DFT results

r2SCAN run on amorphous InGaZnO4 of low density (5.53 g/cm³), In atom (bonded to 5 O; 3.65 Å from the defect) at interstitial H (charge -1; as H on metal; nearest metals Zn at 1.7 Å, Zn at 1.9 Å, Zn at 2.1 Å, Ga at 2.7 Å and Zn at 2.7 Å) (remark: such values missed their lab check, which had only other elements; a learned potential made the glass; usually not the lowest form at this charge; the sign means little, as η is near 1) finished: ¹¹⁵In nuclear quadrupole coupling constant (C_Q) = 225 MHz, electric-field-gradient (EFG) asymmetry η = 0.92